{"formula": "triclinic La6SiGe2Se3", "sg": "P-1, #2", "case": "P_Ge defect, 1 in every 6 substituted", "xc": "GAM", "remark": "doubtful: it includes the strain energy of another functional's geometry", "ΔE_sub [eV]": -1.83}
{"formula": "tetragonal Hf2Sb", "sg": "I4/mmm, #139", "xc": "optB88-vdW", "DOS near EF (about ±0.4 eV) [states/eV per atom]": 0.699}
{"formula": "La3RhPt2Sn3", "sg": "P-62m", "case": "(10-10) surface, 19.7 Å film", "xc": "HSE06", "DOS near EF (about ±0.2 eV) [states/eV per atom]": 0.286}
{"formula": "tetragonal Co8In (001)", "sg": "I4/mmm, #139", "case": "thickness t = 7.1 Å", "xc": "r2SCAN", "DOS near EF (about ±0.2 eV) [states/eV per atom]": 0.736, "spin polarisation in the vicinity of the Fermi level [%]": -49.88, "largest local magnetic moment (spin contribution) [Bohr magnetons]": 1.998}